Calculated properties

| compound | space group | functional | E$_{form}$ [eV per atom] |
|---|---|---|---|
| Ga$_6$GeLa$_3$Si$_5$ | R3 | PET-OMat-S (machine-learned potential) | -0.39 |